Compound & Space group & Method & Remark & Result \\
\hline
VSnS$_2$ & R-3m, no. 166 & r2SCAN & - & CIE 1976 lightness 71; a* coordinate in CIELAB color space 2; CIELAB b* 5; CIE 1976 a,b chroma 5 \\
SnCaTeO$_6$ & P312, no. 149 & r2SCAN & - & conduction-band effective mass parallel to the ab plane 0.40 m₀; electron effective mass along the c axis 0.55 m₀ \\
BiAuCu & P-3m1, no. 164 & r2SCAN+rVV10 & - & CIE 1976 lightness 88; a* coordinate in CIELAB color space 2; CIELAB b* 4; CIE 1976 a,b chroma 5 \\
CdTmCsTe$_3$ & Cmcm, no. 63 & r2SCAN+rVV10 & - & 44 component of the elastic stiffness tensor in Voigt notation 9.7 GPa; 55 component of the elastic stiffness tensor in Voigt notation 18.7 GPa; 66 component of the elastic stiffness tensor in Voigt notation 14.8 GPa \\
W$_4$Hf$_9$As & P6$_3$/mmc, no. 194 & r2SCAN & - & V$_{zz}$(As) -6.98 ×10²¹ V/m²; asymmetry parameter of the electric field gradient at As 0.00; abs(C$_Q$) for As 52.5 MHz; frequency of the uppermost As NQR line 26.2 MHz \\
GaMgTe$_3$ & P2$_1$/m, no. 11 & r2SCAN+rVV10 & metallic, and in good metals electrons carry most of the heat & bulk/shear modulus ratio 2.13; longitudinal speed of sound 3.05 km s⁻¹; transverse sound velocity 1.64 km s⁻¹; Debye sound velocity v$_D$ 1.83 km s⁻¹; Debye temperature θ$_D$ 172 K; lower limit of lattice thermal conductivity 0.35 W m⁻¹ K⁻¹ \\
Ti$_2$Sr$_2$BaO$_7$ & I4/mmm, no. 139 & r2SCAN shifted to the HSE06 gap & - & direct absorption edge (α = 1 μm⁻¹) 4.01 eV; computed absorption onset relative to the band gap 0.67 eV; direct absorption edge (α = 10 μm⁻¹) 4.28 eV; direct optical absorption coefficient α at λ = 589 nm 0.00 per μm; ideal solar cell efficiency for a 0.5 μm thick absorber with direct absorption only 0.6 % \\
C$_8$H$_{17}$N$_3$O$_5$ & P2$_1$, no. 4 & r2SCAN+rVV10 shifted to the HSE06 gap & - & direct absorption edge (α = 1 μm⁻¹) 6.50 eV; computed absorption onset relative to the band gap 0.09 eV; direct absorption edge (α = 10 μm⁻¹) 6.77 eV; direct optical absorption coefficient α at λ = 589 nm 0.00 per μm; ideal solar cell efficiency for a 0.5 μm thick absorber with direct absorption only 0.0 % \\